DFT results

Within Stillinger-Weber (force field), CdHg3ZnTe5 (R3m, rhombohedral) is found to have a mean atomic volume of 32.6 Å³/atom.